Simulation summary

Ta3VO10 (Amm2, orthorhombic), under +3% shear between [001] and [100] / r2SCAN meta-GGA (remark: doubtful) / electron effective mass m*: 1.79 m₀
HfZrN2 (P4/mmm) / DFT (PBE) / elastic stiffness constant C13: 103.4 GPa / elastic stiffness constant C33: 568.8 GPa / elastic stiffness constant C44: 118.5 GPa / Hill-averaged Poisson ratio: 0.249 / longitudinal wave speed cL in a polycrystal: 6.719 km/s / polycrystalline transverse sound velocity: 3.884 km/s
Sn2GeSi (P21/m, monoclinic) / DFT (PBEsol) / theoretical band gap Eg: 0.00 eV
ZnAl6SiN8 (Pm, monoclinic) / DFT (PBEsol) / electron effective mass m*: 0.33 m₀